formula & system & theory & remark & ΔEB(Zn 2p) relative to the Zn average in the defect-free film (mean of 8 sites where the atom is Zn) [eV] & Zn 2p CLS (min. of 8 Zn sites, site BE minus average Zn BE in the defect-free film) [eV] & Zn 2p binding energy minus its mean over Zn atoms in the defect-free film, highest of 8 sites where the atom in question is Zn [eV] \\
\hline
amorphous InGaZnO4 of low density (5.24 g/cm³) & nearest metal to an H on metal at an O vacancy holding one H (charge -1; with two electrons trapped on metals) & r2SCAN ΔSCF & not checked against measurements; a learned potential made the glass; without the cell's charged background, about 0.2 eV higher per unit of positive charge; some sites may ionize in a larger cell; most sites are probably less stable than at charge +1 & 0.06 & -0.53 & 0.57 \\